Calculated properties

elemental ruthenium (Ru) (P6_3/mmc, no. 194), ordered substitutional alloy with Ti occupying 1/16 of the Ru sites, P-6m2 Ru15Ti cell, zero net charge, [0001] tensile loading, transverse and shear stresses relaxed by RPBE → true tensile stress at 1% strain 4.67 GPa, true tensile stress at 2.5% strain 11.1 GPa, true tensile stress at 5% strain 20.3 GPa, true tensile stress at 7.5% strain 27.8 GPa, true tensile stress at 10% strain 32.1 GPa, true tensile stress at 12.5% strain 32.7 GPa